First-principles data

formula	symmetry	method	result
Cr2WPt	Ama2	DFT-PBEsol	theoretical density 14.89 g cm⁻³; average nearest-neighbor distance 2.428 Å; unit-cell parameter a 4.716 Å; b-axis lattice constant 6.780 Å; lattice constant c 6.740 Å; average distance between Cr and its 14 nearest neighbours 2.763 Å
LaScNi$_4$	P6/mmm, hexagonal	DFT-PBEsol	cell volume per atom 16 Å³ per atom